Computed values

CsCuO in Cmcm
functional: r2SCAN+rVV10
formation energy: -1.09 eV/atom

Ca$_{48}$GaGe$_7$O$_{64}$ in Fm$\bar{3}$m
functional: r2SCAN
formation energy: -2.94 eV/atom

(102)-oriented HfCuSiAs surface in P4/nmm
functional: r2SCAN+rVV10
E$_{surf}$: 1.61 J/m²

TbFe2GeN in Cmcm, (112) face
functional: r2SCAN
E$_{surf}$: 1.39 J/m²

Ti$_3$InB in Pm$\bar{3}$m
functional: r2SCAN+rVV10
mass density: 5.59 g/cm3
energy relative to competing phases: 24 meV/atom
crystal binding energy relative to isolated atoms: 5.22 eV/atom
Fermi-level density of states: 0.29 per eV per atom

CaYCu$_4$Si$_4$ in P4/mmm
functional: r2SCAN
modulus of elasticity in shear: 71 GPa
Young's modulus E: 176 GPa

(110)-oriented BaSrGdNbO$_6$ surface in P2$_1$
functional: r2SCAN+rVV10
E$_{surf}$: 1.23 J/m²

InGa$_2$Te$_3$ in C2/m
functional: vdW-DF3-opt2
mass density: 5.51 g/cm3
energy relative to competing phases: 18 meV/atom